- the gas-phase dissociative ionization e⁻ + NiCpF → NiF⁺ + Cp + 2 e⁻: ωB97M-V//ωB97X-D3(BJ) (remark: not checked against measurements) thermochemical threshold at 0 K 12.78 eV
- stepped Cu(100) surface with a single Ru adatom at a close-packed step: transition-state theory on r²SCAN+rVV10 (remark: this method missed its lab check on barriers; the adatom is metastable, as it's lower once it enters or rearranges the surface) step-edge diffusion hop rate per path along the lower side of the step at 25 °C 310000 s⁻¹, step-edge diffusion hop rate per path along the lower side of the step at 100 °C 8e+06 s⁻¹, step-edge diffusion hop rate per path along the lower side of the step at 250 °C 3.2e+08 s⁻¹, step-edge diffusion hop rate per path along the lower side of the step at 400 °C 2.5e+09 s⁻¹
- organosilica glass (SiCOH) with equimolar CH3 and Si (model composition Si22C22O33H66), reaction Si-O + HF → Si-F + H-O of one molecule with one Si-O bond, final state, one site selected for a low TS, site geometry: d(Si–O) = 1.63 Å, ∠Si–O–Si = 132°, neighbors: 3 O + 1 C (attacked Si), 2 Si (leaving O): r²SCAN+rVV10 (remark: the glass is a bond-switching model) Si···O separation of the attacked centre and the leaving atom 3.63 Å, distance between the attacked Si and the F of the molecule 1.62 Å, internuclear distance r from the transferred H to the F of the attacking molecule 1.87 Å, d(O_leaving–H_transferred) 0.97 Å
- AlAs, P_{i} defect: hybrid DFT (HSE06) (remark: a lower state may be missing; the guest may have taken a host atom's site; this method missed its lab check) transition level (+/-) above Ev 0.99 eV, transition level (+/-) below Ec 1.10 eV
- Co_3 on unpassivated Si(100) p(2×2) (buckled-dimer reconstruction), most stable cluster geometry obtained, surface reaction not included: rev-vdW-DF2 (remark: the same calculation in r2SCAN+rVV10 missed its lab check; an atom lies within the surface; rests on an intact structure that is metastable against reacting with the surface) cluster binding energy per atom vs. separated adatoms on the surface (positive = bound) -0.05 eV, detachment energy of one atom to an isolated adatom -0.01 eV, E_form per atom (vs. bulk metal) 0.89 eV, Eb = (E_slab + n E_atom − E_cluster/slab)/n 4.28 eV
- NiSi(010) (clean surface, Pnma indexing, b = shortest axis), surface Ni atom (bonded to 4 Si, and to Cl of the adsorbate; 0.2 Å above the adsorbate-free surface's top heavy atom) beside intact adsorbed AlCl3, θ = 0.89 nm⁻²: r²SCAN+rVV10 (remark: the thin slab distorts; the surface is metastable, as it has a lower form) shortest Ni–Si bond length 2.24 Å, longest Ni–Si bond 2.37 Å, bond length between surface Ni and adsorbate Cl 2.38 Å
- gas-phase reaction AlH(CH3)2 → AlH(CH3) + CH3: a collision-limit estimate on r²SCAN-D4//PBE0-D3(BJ) with Lindemann falloff (remark: not checked against measurements) upper bound on the rate constant as log10(k/s⁻¹), 300 °C, 100 Pa N2 -11.2
- reaction TiCpCl2* → TiCl2* + (Cp)* on Si-terminated C49-TiSi2(021) (axes a < c < b): optB88-vdW//rev-vdW-DF2 (remark: this method puts whole depositions too far uphill; the surface itself rearranges) ΔrE for separately adsorbed species 1.34 eV
- isolated Ti⁰–Ni⁰ atom pair, lowest state identified, spin-unrestricted SCF: scalar-relativistic r²SCAN excess of α over β electrons at an interatomic distance of 1.4 Å 2, excess of α over β electrons at an interatomic distance of 1.5 Å 2, excess of α over β electrons at an interatomic distance of 1.6 Å 2, excess of α over β electrons at an interatomic distance of 1.8 Å 2
- SiO2-covered Si3N4, Si atom (bonded to 3 N at 1.79 to 2.07 Å; 3.5 Å from the defect's centre; 6.2 Å into the amorphous Si3N4 from the interface) at an N vacancy (charge -3; 4.6 Å into the amorphous Si3N4 from the interface) in a stack: PBEsol ΔSCF on HSE06 geometries (remark: atoms' shifts narrowly missed their lab check; one small model of the interface; atoms move off their sites; the frozen core made Si's shifts 12% too large in test molecules) contribution of final-state screening to the silicon 2p XPS shift compared with the same atom without the defect -0.22 eV
- transition state of the gas-phase protolysis Rh(acac)(cod) + N2H4 → Rh(NH2NH)(cod) + Hacac, singlet path; Hacac: acetylacetone (enol), acac: acetylacetonate, cod: 1,5-cyclooctadiene: ωB97X-D3(BJ) unsigned imaginary frequency νi 270 cm-1, Hirshfeld partial charge summed over the first reactant's atoms -0.15 e
- methylated amorphous SiO2 as a model for SiOCH, with 2.8 Si–CH3 nm⁻² and 1.4 OH nm⁻², reaction O-H* + AlCl3 → O-AlCl2* + HCl, 1.45 nm² supercell, gas pressure 10 Pa: transition-state theory on r²SCAN+rVV10 (remark: this method missed its lab check on sticking probabilities; a lower path may exist; one patch of a glass that a learned potential made; the slab may have a lower form) Arrhenius activation energy of the reaction from the adsorbed state at 250 °C 0.68 eV, log10(ν / s⁻¹) of the reaction out of the adsorbed state at 250 °C 12.8, log10 of the surface reaction rate constant relative to the adsorbed state, k in s⁻¹, T = 250 °C 6.2, base-10 logarithm of the reverse rate coefficient in s⁻¹ at 250 °C 11.6, log10 of the fraction of impinging molecules that react at 250 °C 0.0